First-principles data

At the DFT (r2SCAN) level, the (1 5 1) face of Li₁₀Au₃Zn₄GaAl₂As₁₀ (space group C222, No. 21) shows a surface energy of 0.50 J/m².

According to r2SCAN+rVV10, the (2 0 1) face of Au₂SiTe₃ (space group Cc, No. 9) (remark: may be polar) has a surface energy of 0.44 J/m².

At the DFT (r2SCAN) level, the (11-20) face of Co₃Ni₄CuSi₁₆ (space group R-3m, No. 166) (no spin) shows a surface energy of 1.49 J/m².

At the DFT (r2SCAN) level, the (1 1 0) face of half-Heusler titanium nickel stannide (space group F-43m, No. 216) (no spin) shows a surface energy of 2.03 J/m².

At the DFT (r2SCAN) level, the (1 1 0) face of Hf₃TiPt₄Sn₄ (space group P-43m, No. 215) shows a surface energy of 2.08 J/m².

According to DFT (r2SCAN), the (11-20) surface of CuSiP (space group R3m) has a surface energy of 0.70 J/m².

At the r2SCAN+rVV10 level, the (11-20) face of sodium trichlorostannate (space group R3c, No. 161) shows a surface energy of 0.23 J/m².

According to DFT (r2SCAN), the (1 0 1) face of RbSbTeO₆ (space group Imma, No. 74) has a surface energy of 1.15 J/m².

At the r2SCAN+rVV10 level, the (10-11) face of KBa₃Hf₂Nb₂O₁₂ (space group R-3m, No. 166) shows a surface energy of 1.65 J/m².

At the DFT (r2SCAN) level, the (1 0 0) face of Ta₄PtP (space group P4/mcc, No. 124) shows a surface energy of 2.45 J/m².

At the r2SCAN+rVV10 level, the (1 1 1) face of Cs₄Te₃S₃ (space group P2₁, No. 4) shows a surface energy of 0.27 J/m².

At the DFT (r2SCAN) level, the (111) surface of Li4Cu2O (space group P4/nmm) shows a surface energy of 1.12 J/m².

According to DFT (r2SCAN), the (20-23) face of K₄PtHf₄O₁₂ (space group P-3m1, No. 164) has a surface energy of 1.17 J/m².

According to DFT (r2SCAN), the (11-20) face of VRuSi (space group P6₃/mmc, No. 194) (remark: perhaps lowered by a distortion) has a surface energy of 1.99 J/m².

At the DFT (r2SCAN) level, the (10-13) surface of VTc6Ge (space group P-6m2) shows a surface energy of 2.32 J/m².

At the DFT (r2SCAN) level, the (01-12) face of Ti₂V₅C₄N₃ (space group R-3m, No. 166) shows a surface energy of 2.40 J/m².

At the DFT (r2SCAN) level, the (10-11) face of Hf₂ZnN (space group P6₃/mmc, No. 194) shows a surface energy of 1.76 J/m².

At the DFT (r2SCAN) level, the (0 1 0) face of gallium(III) arsenate (space group P2₁/c, No. 14) shows a surface energy of 0.96 J/m².

At the DFT (r2SCAN) level, the (1 0 1) face of LiFePtO₄ (space group Imma, No. 74) shows a surface energy of 1.20 J/m².

According to DFT (r2SCAN), the (1 3 1) face of LiZr₃TaN₆ (space group C2, No. 5) has a surface energy of 1.27 J/m².

At the DFT (r2SCAN) level, the (1 1 0) face of PdCu₆Zn (space group Fm-3m, No. 225) shows a surface energy of 1.70 J/m².

According to r2SCAN+rVV10, the (102) surface of Pt3Zn2Ga (space group P4/mmm) has a surface energy of 1.62 J/m².

At the DFT (r2SCAN) level, the (3 0 1) face of Ca₂Lu₂TaN₅ (space group C2, No. 5) shows a surface energy of 1.14 J/m².

At the DFT (r2SCAN) level, the (0 0 1) face of SrLa₃Mn₄Sn₄ (space group P4/nmm, No. 129) shows a surface energy of 0.36 J/m².